Calculated properties

An Oᵢ⁰ center in In₂Ti₆N (P-3m1) (supercell size: 27 atoms, reference: pure elements) was studied in AM05 (remark: doubtful: it includes the strain energy of another functional's geometry), where its formation energy equals -3.74 eV.
A V(Pb)⁰ center (next to 3 S and 3 Te) in Pb₃S₂Te (P-1) (supercell size: 24 atoms, reference: pure elements) was studied in DFT-PBEsol, where its formation energy equals 2.01 eV.
A Pᵢ⁰ center in Pt₃RuLa₂P₄ (P-4m2) (supercell size: 30 atoms, reference: pure elements) was studied in hybrid DFT (HSE06) (remark: doubtful: it includes the strain energy of another functional's geometry), where its formation energy equals 1.47 eV.
A neutral S vacancy (site 2 of 2) in Cd2Zn2S3Se (Fmm2) (32-atom cell, from the pure elements) was studied in rev-vdW-DF2 (remark: doubtful: it includes the strain energy of another functional's geometry), where its formation energy equals 2.83 eV.
A Ni(As)⁰ center in NiZr₂AsP (P6₃/mmc) (supercell size: 30 atoms, reference: pure elements) was studied in r²SCAN+rVV10, where its formation energy equals 3.08 eV.
Within DFT (r2SCAN), a V(K)⁰ center (9-fold site) in Ag₂K₃F₇ (Ccce) (supercell size: 24 atoms, reference: pure elements) is found to have a formation energy of 4.86 eV.
Within AM05, a Zn(Ag)⁰ center in ZnAg₂Y₃Mg₃ (P31m) (supercell size: 27 atoms, reference: pure elements) (remark: doubtful: it includes the strain energy of another functional's geometry) is found to have a formation energy of 0.02 eV.
Within r²SCAN+D4, a V(Hg)⁰ center (site 5 of 5) in ZnHg₅Te₆ (P3m1) (supercell size: 48 atoms, reference: pure elements) (remark: doubtful: it includes the strain energy of another functional's geometry) is found to have a formation energy of 1.65 eV.
Within MACE-MPA-0 (machine-learned potential), a Ga(N)⁰ center (next to 2 Al and 2 Ga) in Al₂GaN₃ (I-4m2) (supercell size: 54 atoms, reference: pure elements) is found to have a formation energy of 7.07 eV.
A V(Hf)⁰ center (site 2 of 4) in NbHf₄C₂N₃ (Cm) (supercell size: 30 atoms, reference: pure elements) was studied in DFT-PBEsol, where its formation energy equals 4.27 eV.
Within DFT (r2SCAN), a V(Rb)⁰ center in B2 rubidium hydride (supercell of 32 atoms, under rubidium-rich conditions) is found to have a formation energy of 2.32 eV.
Within SG4, a neutral F interstitial in Zr2Sn3S3Se7 (Cm) (30-atom cell, from the pure elements) (remark: doubtful: it includes the strain energy of another functional's geometry) is found to have a formation energy of -2.86 eV.
Within DFT-PBEsol, a V(Te)⁰ center (next to 6 Sb) in silver antimony ditelluride (P-3m1) (supercell size: 36 atoms, reference: pure elements) is found to have a formation energy of -0.13 eV.
A Seᵢ⁰ center in scandium sesquiselenide (C2/c) (supercell of 30 atoms, under selenium-rich conditions) was studied in DFT-PBEsol, where its formation energy equals 1.06 eV.
A Liᵢ⁰ center in La₂GeS₅ (Pbam) (supercell size: 32 atoms, reference: pure elements) was studied in hybrid DFT (HSE06) (remark: doubtful: it includes the strain energy of another functional's geometry), where its formation energy equals -2.11 eV.
Within DFT (r2SCAN), a neutral S vacancy (next to 1 Cd and 3 Zn) in Cd2ZnSSe2 (P3m1) (36-atom cell, from the pure elements) is found to have a formation energy of 3.15 eV.
Within hybrid DFT (HSE06), a neutral Ge vacancy in SrRhGe2Si (I4mm) (25-atom cell, from the pure elements) (remark: doubtful: it includes the strain energy of another functional's geometry) is found to have a formation energy of 1.83 eV.
A neutral P vacancy (site 5 of 5) in Ga8P5As3 (P1) (32-atom cell, from the pure elements) was studied in hybrid DFT (HSE06) (remark: doubtful: it includes the strain energy of another functional's geometry), where its formation energy equals 3.82 eV.
An Ir(Ge)⁰ center (site 3 of 3) in RhIr₃La₂Ge₄ (P-4m2) (supercell size: 30 atoms, reference: pure elements) was studied in hybrid DFT (HSE06) (remark: doubtful: it includes the strain energy of another functional's geometry), where its formation energy equals 2.26 eV.
A V(Au)⁰ center in AuRuNb (Cmcm) (supercell size: 36 atoms, reference: pure elements) was studied in DFT (r2SCAN), where its formation energy equals 0.84 eV.
Within SOGGA, a Ni(Co)⁰ center in NiCo₄Fe₅ (P4/m) (supercell size: 30 atoms, reference: pure elements) (remark: doubtful: it includes the strain energy of another functional's geometry) is found to have a formation energy of 0.29 eV.
A S(Sn)⁰ center (next to 3 S and 3 Te) in Sn₃TiS₄Te₄ (Cm) (supercell size: 24 atoms, reference: pure elements) was studied in rev-vdW-DF2 (remark: doubtful: it includes the strain energy of another functional's geometry), where its formation energy equals 1.13 eV.
A Hᵢ⁰ center in SnYMg₁₄ (P-6m2) (supercell size: 32 atoms, reference: pure elements) was studied in optB88-vdW (remark: doubtful: it includes the strain energy of another functional's geometry), where its formation energy equals -0.42 eV.
A V(As)⁰ center (site 3 of 7) in Al₄Ga₄As₇Sb (Cm) (supercell size: 32 atoms, reference: pure elements) was studied in DFT (r2SCAN), where its formation energy equals 4.09 eV.